DFT results

Q: What does SevenNet-0+D3(BJ) (machine-learned potential) give for CuInP₂Se₆ (P3̄1c, trigonal) (+0.75% equibiaxial strain in (0001))?
A: The total energy per atom referenced to zero strain is 0.564 meV atom⁻¹ and the mean biaxial stress (tension positive) is 0.532 GPa.

Q: What does r²SCAN give for ordered Si₀.₅Ge₀.₅ (R3m, rhombohedral) (-0.5% equibiaxial strain in (0001))?
A: The total energy per atom referenced to zero strain is 0.696 meV atom⁻¹ and the mean biaxial stress (tension positive) is -1.055 GPa.

Task: estimate the PET-OMAD-S (machine-learned potential) result for Sc₄In₃N₇ (R3̄m, rhombohedral) (-2% equibiaxial strain in (0001)).
Answer: total energy per atom referenced to zero strain 13.08 meV atom⁻¹ and mean biaxial stress (tension positive) -9.130 GPa

Q: What does PET-OMat-S (machine-learned potential) give for ordered W₀.₅Mo₀.₅N (P3̄m1, trigonal) (shear strain of +5.4% between the [0001] and [112̄0] directions)?
A: The total energy per atom referenced to zero strain is 25.98 meV atom⁻¹ and the σ_shear is 14.99 GPa.

Task: estimate the PET-OMat-S+D3(BJ) (machine-learned potential) result for Cd3ZnS3Se (R3m) (+1.6% biaxial strain in the (10-10) plane).
Answer: total energy per atom referenced to zero strain 3.386 meV atom⁻¹ and mean biaxial stress (tension positive) 1.360 GPa

Q: What does GGA-PBEsol give for Sr₂AlTaO₆ (P4/mmm, tetragonal) (+0.5% uniaxial strain parallel to [100])?
A: The total energy per atom referenced to zero strain is 0.258 meV atom⁻¹ and the uniaxial stress (tension positive) is 1.653 GPa.

Q: What does GGA-PBE give for α-CsSnI₃ (Pm3̄m, cubic) (+1.6% uniaxial strain parallel to [001])?
A: The total energy per atom referenced to zero strain is 1.302 meV atom⁻¹ and the uniaxial stress (tension positive) is 0.502 GPa.

Task: estimate the AM05 result for wolframite-type MgWO₄ (-0.8% equibiaxial strain in (100)).
Answer: total energy per atom referenced to zero strain 1.058 meV atom⁻¹ and mean biaxial stress (tension positive) -1.909 GPa

Q: What does PET-MAD-S 1.6 (machine-learned potential) give for ordered W₀.₁₂₅Mo₀.₈₇₅ (P2/m, monoclinic) (-1.2% equibiaxial strain in (100))?
A: The total energy per atom referenced to zero strain is 5.152 meV atom⁻¹ and the mean biaxial stress (tension positive) is -4.232 GPa.

Task: estimate the GGA-PBEsol result for K₂S₂O₄ClF (Pm, monoclinic) (-1% uniaxial strain parallel to [100]).
Answer: total energy per atom referenced to zero strain 0.331 meV atom⁻¹ and uniaxial stress (tension positive) -0.349 GPa

Task: estimate the GGA-PBE result for Ga4SnO8 (C2/m) (+1.5% biaxial strain in the (100) plane).
Answer: total energy per atom referenced to zero strain 4.403 meV atom⁻¹ and mean biaxial stress (tension positive) 4.000 GPa

Task: estimate the GGA-PBE result for Ta₂O₅ (Cmmm, orthorhombic) (+4.5% uniaxial deformation along [001], cell otherwise fixed).
Answer: total energy per atom referenced to zero strain 53.36 meV atom⁻¹ and uniaxial stress (tension positive) 25.58 GPa

Task: estimate the DFT-LDA result for a sheet of BiCl3 (+1.6% uniaxial strain in its plane, at right angles to a shortest lattice vector, other dimensions held).
Answer: total energy per atom referenced to zero strain 0.370 meV atom⁻¹ and σ2D (uniaxial, tensile positive) 0.141 N/m

Task: estimate the GGA-PBE result for ordered Ga₀.₂₅Al₀.₇₅N (P4̄3m, cubic) (-3% equibiaxial strain in (001)).
Answer: total energy per atom referenced to zero strain 18.22 meV atom⁻¹ and mean biaxial stress (tension positive) -8.995 GPa

Q: What does PET-OMat-S (machine-learned potential) give for In3Ga2Al2P7 (R3m) (+1.2% biaxial strain in the (10-10) plane)?
A: The total energy per atom referenced to zero strain is 2.820 meV atom⁻¹ and the mean biaxial stress (tension positive) is 1.619 GPa.

Task: estimate the PBE+D4 result for Sb2OSe2 (P4/nmm) (-3% uniaxial strain along [100], other dimensions held).
Answer: total energy per atom referenced to zero strain 8.820 meV atom⁻¹ and uniaxial stress (tension positive) -4.374 GPa

Task: estimate the SevenNet-l3i5 (machine-learned potential) result for GaAl₂N₃ (Cm, monoclinic) (-1.2% uniaxial strain parallel to [100]).
Answer: total energy per atom referenced to zero strain 1.372 meV atom⁻¹ and uniaxial stress (tension positive) -3.334 GPa

Task: estimate the GGA-PBEsol result for ordered W₀.₇₅Mo₀.₂₅O₃ (Cm, monoclinic) (-1.2% uniaxial strain parallel to [100]).
Answer: total energy per atom referenced to zero strain 1.150 meV atom⁻¹ and uniaxial stress (tension positive) -2.079 GPa

Task: estimate the vdW-DF2 result for perovskite BaSnO₃ (+1% uniaxial strain parallel to [111]).
Answer: total energy per atom referenced to zero strain 0.911 meV atom⁻¹ and uniaxial stress (tension positive) 1.844 GPa

Q: What does DFT-LDA give for Li₆O₂ClBr (P4/mmm, tetragonal) (+3.6% uniaxial strain parallel to [001])?
A: The total energy per atom referenced to zero strain is 3.720 meV atom⁻¹ and the uniaxial stress (tension positive) is 2.813 GPa.

Task: estimate the WC result for TiSiC₂ (P3m1, trigonal) (-2.4% uniaxial strain parallel to [11̄00]) (remark: doubtful: it includes the strain energy of another functional's geometry).
Answer: total energy per atom referenced to zero strain 2.645 meV atom⁻¹

Task: estimate the SevenNet-l3i5 (machine-learned potential) result for Ti₄Co₅Pt (P4/mmm, tetragonal) (+1% equibiaxial strain in (001)).
Answer: total energy per atom referenced to zero strain 1.372 meV atom⁻¹ and mean biaxial stress (tension positive) 1.700 GPa

Task: estimate the GGA-PBEsol result for MoN (P6₃/mmc, hexagonal) (+0.8% uniaxial strain parallel to [0001]).
Answer: total energy per atom referenced to zero strain 1.298 meV atom⁻¹ and uniaxial stress (tension positive) 5.452 GPa

Q: What does MACE-MPA-0 (machine-learned potential) give for SnSi2Ge3 (I-4m2) (+1.2% shear strain between [100] and [001])?
A: The total energy per atom referenced to zero strain is 0.362 meV atom⁻¹ and the σ_shear is 0.405 GPa.